La8PdSn2 [C2/m], (001) surface, 19.3 Å film / SG4 / work function: 2.9 eV
(010)-oriented Cs₄RuO₄ surface [C2/m], 6.6 Å slab / r²SCAN+rVV10 (remark: doubtful: it includes the strain energy of another functional's geometry) / surface energy: 0.5 J/m²
K₂HfPoO₆ [Fm3̄m] / HSE06 / calculated widest gap near the Fermi level: 2.404 eV / calculated gap between filled and empty levels: 2.371 eV
Ta₂Nb₁₀Sn₃As [Pmmm], point defect Pb_Sn (next to 10 Nb and 2 Ta), 1 of 6 replaced / r2SCAN / density of states within about 0.4 eV of the Fermi level: 0.931 states/eV per atom
Rh₃IrGe₄ [Pm] / OFR2 / density of states within about 0.4 eV of the Fermi level: 0.477 states/eV per atom
(001)-oriented TaAsTe surface [Immm], 12.9 Å slab / PBEsol (remark: doubtful) / density of states within about 0.2 eV of the Fermi level: 0.597 states/eV per atom
Sn₂PtS₄Se₂, neutral point defect Va_Se (next to 1 Pt and 2 Sn) in a sheet, 27-site supercell / r2SCAN (remark: doubtful) / electron affinity: 5.0 eV
(010)-oriented Ba₂CaAg₂S₄ surface [C2/m], 4.0 Å slab / HSE06 / electron affinity: 1.8 eV
(010)-oriented Na₂AuCoO₄ surface [Amm2], 5.4 Å slab / r2SCAN (remark: not the ground state) / surface energy: 0.3 J/m²
Mg₂Zn₅Hg₃S₆Se₄ [C2] / HSE06 / mean distance from Zn to its 4 nearest neighbours: 2.390 Å / mean distance from Hg to its 4 nearest neighbours: 2.594 Å
YRhGe [Pnma], (110) surface, 3.6 Å film / r²SCAN+SOC (remark: doubtful: it includes the strain energy of another functional's geometry) / surface energy: 1.6 J/m²
(100)-oriented CaNi₂Ga₂ surface [I4/mmm], 4.1 Å slab / PBEsol / calculated band gap: 0.0 eV
(112̄0)-oriented In₃Al₂N₄As surface [R3m], 5.3 Å slab / r2SCAN / electron affinity: 4.5 eV
SrIrNiZn [R3m], neutral Zn vacancy, 32-atom cell / HSE06 / density of states within about 0.4 eV of the Fermi level: 0.358 states/eV per atom
BeZn₃TeS₃ [R3m] / HSE06 / volume: 20 Å³ per atom
(112̄0)-oriented SrPtO₃ surface [R3̄], 8.3 Å slab / PBEsol / surface energy: 1.0 J/m²
Cs₄HBr₃ [Cmmm], point defect Te_Br (site 1 of 2), 5.56% Te-doped / DD-RSH-CAM (remark: doubtful) / calculated widest gap near the Fermi level: 3.222 eV
monoclinic InTaO₄, point defect Ge_In, 1 of 4 replaced / PET-OMat-S+D3(BJ) (machine-learned potential) / substitution energy: 1.7 eV
Ba₂InGa₃Ge₄ [P4̄m2], neutral point defect Va_Ge (site 3 of 3), 30-site supercell / PBEsol / density of states within about 0.4 eV of the Fermi level: 0.378 states/eV per atom
(112̄0)-oriented Mo₄C₃ surface [R3m], 6.0 Å slab / r²SCAN+SOC / work function: 4.2 eV
SrPb₃Ba₂B₂N₆ [I4mm] / vdW-DF3-opt1 / formation energy: -0.5 eV per atom
(010)-oriented Hg₃Zn₂Se₂Te₃ surface [Cm], 6.5 Å slab / HSE06 / calculated band gap: 1.8 eV
Zn₂GaNO₂ [Cmc2₁] / r2SCAN / volume: 12 Å³ per atom
RuRh₃ [I4/mmm] / PBEsol / elastic Debye temperature: 539.2 K [expt.: Rh0.75Ru0.25 (alloy, Fm-3m): Debye temperature 396.9 K (calorimetric, from 1.4 to 4.2 K data, low-temperature specific heat)]